compound	space group	method	formation energy per atom [eV atom⁻¹]	experiment
monoclinic Lu$_3$O$_3$(BO$_3$)	C2/m, monoclinic	r2SCAN+rVV10	-3.59	-
orthorhombic platinum tin sulfide (PtSnS)	Pmn2$_1$, orthorhombic	DFT-PBE	-0.55	-
cubic copper gallium titanium selenide (Cu$_3$GaTiSe$_4$)	P$\bar{4}$3m, cubic	DFT-r2SCAN	-0.52	-
LiSc3Al2	P-3m1	DFT-PBE	-0.31	-
monoclinic Rb$_2$CO$_2$(C$_2$O$_4$)	P2/m, monoclinic	DFT-r2SCAN	-1.54	-
rhombohedral Ba$_3$Fe$_3$O$_6$(BO$_3$)$_2$	R$\bar{3}$m, rhombohedral	r2SCAN+U	-2.20	-
triclinic PN$_2$H	P1, triclinic	DFT-r2SCAN	-0.40	-
bct Si	I4/mmm, tetragonal	DFT-r2SCAN	0.12	-
orthorhombic TlOF	Imm2, orthorhombic	DFT-r2SCAN	-1.37	-
hexagonal UPtIn intermetallic	P$\bar{6}$2m, hexagonal	DFT-r2SCAN	-0.75	-
triclinic ordered Hg$_{0.5}$Cd$_{0.5}$P$_4$	P$\bar{1}$, triclinic	DFT-r2SCAN	-0.06	-
TiTaNb5Mo	R3m	r2SCAN+rVV10	-0.04	-
orthorhombic calcium magnesium phosphide (Ca$_2$MgP$_2$)	Ibam, orthorhombic	LAK	-1.16	-
tetragonal Gd$_2$VO$_4$(AsO$_4$)	I$\bar{4}$m2, tetragonal	DFT-r2SCAN	-2.91	-
rhombohedral lutetium cadmium niobium oxide (LuCd$_2$NbO$_6$)	R3, rhombohedral	r2SCANh	-2.52	-
Cs2S	Fm-3m	r2SCAN+rVV10	-1.26	Cs2S (Pnma): formation enthalpy -339 kJ/mol (298 K)